At the harmonic transition-state theory on RPBE//rev-vdW-DF2 level, the reaction Ru(dmpd)2* → Ru(dmpd)* + dmpd* on Ru(10-15) (dmpd: 2,4-dimethylpentadienyl) (remark: DFT didn't follow the whole path) shows a log10 of the forward rate constant in s⁻¹ (200 °C) of 11.2, a log10 of the forward rate constant in s⁻¹ (300 °C) of 11.4, a log10 of the forward rate constant in s⁻¹ (400 °C) of 11.5, a log10 of the backward rate constant in s⁻¹ (300 °C, per site at unit coverages) of -12.7 and a log10 of the reaction probability per collision from the gas (300 °C) of 0.0.